First-principles data

Task: estimate the r²SCAN result for CuPt4Y2Si3 [P-4m2].
Answer: unscreened plasma energy of free electrons 4.38 eV, least unscreened plasma energy over polarisations 2.96 eV, lowest plasmon 17.83 eV, plasmonic quality −ε1/ε2 at 633 nm 0.08, sunlight absorbed by an opaque piece 43 % and daylight through a 10 nm film 33 %

Task: estimate the r²SCAN result for Al2Au2MgY [P-3m1].
Answer: unscreened plasma energy of free electrons 5.59 eV, least unscreened plasma energy over polarisations 4.62 eV, lowest plasmon 13.67 eV, plasmonic quality −ε1/ε2 at 633 nm 0.50, sunlight absorbed by an opaque piece 38 % and daylight through a 10 nm film 40 %

Q: What does r²SCAN give for GaZn4Mg5 [P4/mmm]?
A: The unscreened plasma energy of free electrons is 8.43 eV, the least unscreened plasma energy over polarisations is 8.09 eV, the lowest plasmon is 12.13 eV, the plasmonic quality −ε1/ε2 at 633 nm is 3.6, the sunlight absorbed by an opaque piece is 13 % and the daylight through a 10 nm film is 28 %.

Q: What does r²SCAN give for Ir4Ni [R-3m]?
A: The unscreened plasma energy of free electrons is 8.25 eV, the least unscreened plasma energy over polarisations is 7.48 eV, the plasmonic quality −ε1/ε2 at 633 nm is 0.76, the sunlight absorbed by an opaque piece is 21 %, the daylight through a 10 nm film is 11 % and the width of hyperbolic range is 0.00 eV.

Q: What does r²SCAN give for Pr2Mo2C3 [P21/c]?
A: The unscreened plasma energy of free electrons is 1.96 eV, the least unscreened plasma energy over polarisations is 1.73 eV, the lowest plasmon is 12.77 eV, the sunlight absorbed by an opaque piece is 50 %, the daylight through a 10 nm film is 29 % and the width of hyperbolic range is 0.00 eV.

Q: What does r²SCAN give for Rh7Ta3 [C2/m]?
A: The unscreened plasma energy of free electrons is 3.80 eV, the least unscreened plasma energy over polarisations is 2.96 eV, the lowest plasmon is 10.20 eV, the sunlight absorbed by an opaque piece is 40 %, the daylight through a 10 nm film is 12 % and the width of hyperbolic range is 0.00 eV.

Task: estimate the r²SCAN result for CoYLa2Sr [P4/mmm].
Answer: unscreened plasma energy of free electrons 2.81 eV, least unscreened plasma energy over polarisations 2.70 eV, lowest plasmon 9.97 eV, sunlight absorbed by an opaque piece 41 %, daylight through a 10 nm film 23 % and width of hyperbolic range 0.00 eV

Task: estimate the r²SCAN result for ZnRh3 [Cmmm].
Answer: unscreened plasma energy of free electrons 7.02 eV, least unscreened plasma energy over polarisations 6.31 eV, lowest plasmon 22.14 eV, plasmonic quality −ε1/ε2 at 633 nm 1.1, sunlight absorbed by an opaque piece 22 % and daylight through a 10 nm film 19 %

Q: What does r²SCAN give for IrNi [P-6m2]?
A: The unscreened plasma energy of free electrons is 6.50 eV, the least unscreened plasma energy over polarisations is 4.45 eV, the lowest plasmon is 14.27 eV, the plasmonic quality −ε1/ε2 at 633 nm is 0.25, the sunlight absorbed by an opaque piece is 29 % and the daylight through a 10 nm film is 11 %.

Q: What does r2SCAN+rVV10 give for ScTeSe [Cmcm]?
A: The unscreened plasma energy of free electrons is 3.52 eV, the least unscreened plasma energy over polarisations is 1.18 eV, the lowest plasmon is 1.47 eV, the interband onset is 0.73 eV, the width of clear window above plasmon is 0.00 eV and the sunlight absorbed by an opaque piece is 63 %.

Q: What does r²SCAN give for PtRh6Ni [P4/mmm]?
A: The unscreened plasma energy of free electrons is 6.87 eV, the least unscreened plasma energy over polarisations is 6.41 eV, the lowest plasmon is 8.76 eV, the plasmonic quality −ε1/ε2 at 633 nm is 1.0, the sunlight absorbed by an opaque piece is 19 % and the daylight through a 10 nm film is 12 %.

Task: estimate the r²SCAN result for CaAuInAl [Cmc21].
Answer: unscreened plasma energy of free electrons 4.51 eV, least unscreened plasma energy over polarisations 4.01 eV, lowest plasmon 12.20 eV, plasmonic quality −ε1/ε2 at 633 nm 0.04, sunlight absorbed by an opaque piece 41 % and daylight through a 10 nm film 21 %

Task: estimate the r²SCAN result for Pt2CoNb [P4/mmm].
Answer: unscreened plasma energy of free electrons 3.89 eV, lowest plasmon 21.82 eV, sunlight absorbed by an opaque piece 39 %, daylight through a 10 nm film 12 %, width of hyperbolic range 0.00 eV and mean interband ε2 from 800 to 2500 nm 41

Q: What does r²SCAN give for ScIr6Al5 [Immm]?
A: The unscreened plasma energy of free electrons is 3.41 eV, the least unscreened plasma energy over polarisations is 3.22 eV, the lowest plasmon is 20.07 eV, the sunlight absorbed by an opaque piece is 50 %, the daylight through a 10 nm film is 30 % and the width of hyperbolic range is 0.00 eV.

Task: estimate the r²SCAN result for Ta3Nb4Ni6 [R-3m].
Answer: unscreened plasma energy of free electrons 2.79 eV, least unscreened plasma energy over polarisations 2.62 eV, lowest plasmon 9.24 eV, plasmonic quality −ε1/ε2 at 633 nm 0.11, sunlight absorbed by an opaque piece 35 % and daylight through a 10 nm film 17 %

Q: What does r²SCAN give for Ga11Co4Mg [P2/m]?
A: The unscreened plasma energy of free electrons is 2.30 eV, the least unscreened plasma energy over polarisations is 1.46 eV, the lowest plasmon is 14.60 eV, the sunlight absorbed by an opaque piece is 50 %, the daylight through a 10 nm film is 20 % and the width of hyperbolic range is 0.00 eV.